Calculated properties

compound & space group & system & functional & remark & electron affinity (EA) [eV] & experiment \\
\hline
tetragonal scheelite BiVO4 & I41/a & (001) surface, 5.8 Å film & HSE03 & - & 4.32 & - \\
SnSi2Ge3 & Imm2 & (010) surface, 12.1 Å film, hydrogen-capped & LDA & - & 3.39 & - \\
ordered InSe0.5S0.5 & P3m1 & two-dimensional crystal, 1 layer & PBEsol+D3(BJ) & doubtful & 4.66 & - \\
ilmenite-type zinc metagermanate(11-20) slab & R-3 & 10.0 Å film & r2SCAN+D3(BJ) & doubtful: the cells may differ in a second way, such as a distortion that only some of them made, so their differences needn't come from the stated change & 5.05 & - \\
ZrSnS4 & - & two-dimensional crystal & HSE & - & 6.05 & - \\
Al2InP3(11-20) slab & P3m1 & 7.9 Å film & PBE+D3(BJ) & - & 4.19 & - \\
HfSSe & P3m1 & sheet, 1 layer & PBE+D3(BJ) & - & 5.00 & - \\
InGa5Se6 & Cm & sheet, 2 layers & r2SCAN+D3(BJ) & doubtful & 3.80 & - \\
PbSiCS & R3m & two-dimensional crystal, 2 layers & r²SCAN & doubtful & 3.72 & - \\
InAl3N4 & Cm & (010) surface, 4.8 Å film & GGA-PBEsol & - & 4.14 & - \\
wurtzite ZnO & P63mc & (10-10) surface, 11.4 Å film & GGA-PBE & - & 4.90 & electron affinity = 4.6 eV (single crystal, (10-10) face, sputtered and annealed, extrapolated to time zero after annealing, ARUPS) \\
InGaSeTe & R3m & sheet, 1 layer & r2SCAN+rVV10 & doubtful & 4.36 & - \\
ZnSiPAs & R3m & (11-20) surface, 3.9 Å film & GGA-PBE & - & 4.38 & - \\
AuHO2 & Pmn21 & two-dimensional crystal, 2 layers & LDA & - & 5.72 & - \\
rhombohedral Sb & R-3m & (0001) surface, 3.7 Å film & LDA & - & 4.28 & - \\
ZnSe & - & (110) film, about 8 Å thick, with Te for the outermost Se & GGA-PBEsol & - & 3.38 & - \\